Simulation summary

1. NdHg(110) on BaCu2Se2(001): r2SCAN+rVV10 with HSE06 band edges (remark: this method failed a lab check: a barrier's change between two metals on one substrate; 4f levels left out) electron barrier 0.81 eV, hole barrier 0.88 eV
2. Ca(001)/Pt2Si(100): r2SCAN+rVV10 (remark: this method failed its lab check) work of separation 2.84 J/m², work of adhesion (at most twice the metal's surface energy) 1.10 J/m², contact angle 0 degrees
3. AlAs(110) deposited on InGaAs2(100) [zincblende (110)], lattice match 3: r2SCAN+rVV10 with HSE06 band edges (remark: this method missed its lab check) valence offset (film less substrate) -0.78 eV, conduction offset (film less substrate) 0.64 eV
4. SrGa4O7(110)/Ba2NF(10-14) interface: r2SCAN+rVV10 work of separation 1.75 J/m², shortest distance across 1.86 Å, interface dipole 1.32 eV
5. ScRu contact to GaAs(100): r2SCAN interface energy -0.32 J/m²
6. ScCo contact to Ge(100): r2SCAN with HSE06 band edges (remark: this method failed its lab check) electron barrier 0.33 eV, hole barrier 0.32 eV
7. P3121 BaZnO2(01-12) on R-3m CuRhO2(01-12): r2SCAN+rVV10 work of separation 1.74 J/m², shortest distance across 2.04 Å, interface dipole -0.46 eV
8. Ti5Sn3 contact to InGaP2(001): r2SCAN interface energy -0.66 J/m²
9. TaRuSb(100) deposited on Cu2CdSiTe4(001): r2SCAN+rVV10 with HSE06 band edges valence offset (film less substrate) 0.09 eV, conduction offset (film less substrate) 0.20 eV
10. P-4m2 AlInAs2(001) [zincblende (100)] on I-42d MgGeP2(001): r2SCAN+rVV10 with HSE06 band edges (remark: not checked against measurements) valence offset (film less substrate) 0.53 eV, conduction offset (film less substrate) -0.16 eV
11. TaAs2(100)/Na2S(111) interface: r2SCAN+rVV10 (remark: this method failed a lab check: work of separation) work of separation 0.64 J/m²
12. Nb(110) on orthorhombic CsPbBr3(010): r2SCAN+rVV10 with HSE06 band edges (remark: this method failed a lab check: a barrier's change between two metals on one substrate) hole barrier 0.85 eV